{"formula": "tetragonal CaPdCoP2 (calcium palladium cobalt phosphide)", "sg": "I-4m2", "xc": "optB88-vdW", "magnetization M [μB per atom]": 0.00}
{"formula": "La2LuAlO6", "sg": "C2/m", "case": "-1.6% uniaxial strain along [001]", "xc": "LDA", "average electron effective mass [m0]": 0.99}